Calculated properties

Within r²SCAN+rVV10, C17H15ClN2O5 in P-1 is found to have a mean Bader basin volume (C) of 9.3 Å³, a mean Bader basin volume (H) of 6.3 Å³, a mean Bader basin volume (O) of 15.2 Å³, a mean Bader basin volume (N) of 11.0 Å³ and a mean Bader basin volume (Cl) of 30.8 Å³. Within r2SCAN, RbAgCrO4 in P31c is found to have a volume of 18.3 Å³/atom. Within r2SCAN, Ag8Zn2Al in C2/m is found to have an interband ε2 (0.5 eV) of 56, an interband ε2 (0.75 eV) of 44, an interband ε2 (1 eV) of 24, an interband ε2 (1.25 eV) of 9.5, an interband ε2 (1.5 eV) of 5.1 and an interband ε2 (2 eV) of 3.5. Within r2SCAN, ordered Fe2CoGe0.5Si0.5 in P-4m2 is found to have a field gradient Vzz (Co) of -0.39 ×10²¹ V/m², a field gradient's asymmetry (Co) of 0.30, a quadrupole coupling size (Co) of 3.92 MHz, a highest NQR line (Co) of 0.832 MHz, a field gradient Vzz (Ge) of 0.04 ×10²¹ V/m² and a field gradient Vzz (Si) of 0.01 ×10²¹ V/m². C12H18Cl2N2O2 in P-1 was studied in r²SCAN+rVV10, where its quadrupole coupling size (N) equals 1.07 MHz, its highest NQR line (N) equals 0.860 MHz, its field gradient Vzz (Cl) equals 2.17 ×10²¹ V/m², its field gradient's asymmetry (Cl) equals 0.58, its quadrupole coupling size (Cl) equals 4.28 MHz and its highest NQR line (Cl) equals 2.26 MHz. Within r²SCAN+rVV10, Ca1 Cl5 Cs2 Tl1 in P4/mmm is found to have a formation energy of -2.23 eV/atom. Bi6 Cd1 Nb3 O18 in P1 was studied in r2SCAN, where its magnetisation equals 0.029 T. Within r²SCAN shifted to the HSE06 gap, Rb3NpO4(OH)2·3H2O in C2/c is found to have an onset of direct absorption at 1 per μm of 4.66 eV, a theoretical onset above band gap of 0.83 eV, an onset of direct absorption at 10 per μm of 4.85 eV, a direct absorption at 589 nm of 0.00 per μm and an efficiency of an ideal solar cell 0.5 μm thick by direct absorption of 0.0 %. Hf3 In2 Zn1 in P4/mmm was studied in r2SCAN, where its mean interband ε2 from 800 to 2500 nm equals 38. Within r²SCAN+rVV10, C6H5O7PSSn2 in P-1 is found to have a mean Bader charge (Sn) of 1.52 e, a mean Bader charge (H) of 0.20 e, a mean Bader charge (C) of -0.16 e, a mean Bader charge (P) of 3.68 e, a mean Bader charge (O) of -1.45 e and a mean Bader charge (S) of 3.37 e. Cs2 Hf1 Mo3 O12 in C2/c was studied in r2SCAN, where its electron mass (along c) equals 0.92 m_e and its electron mass (along b) equals 5.4 m_e. Co1 Ir1 Ni4 in P-1 was studied in r2SCAN, where its electrons per atom (filled shells, Co 3d) equals 7.7, its band centre from the Fermi level (filled shells, Co 3d) equals -3.04 eV, its electrons per atom (filled shells, Ni 3d) equals 8.8, its band centre from the Fermi level (filled shells, Ni 3d) equals -2.35 eV, its electrons per atom (filled shells, Ir 5d) equals 8.1 and its band centre from the Fermi level (filled shells, Ir 5d) equals -3.67 eV.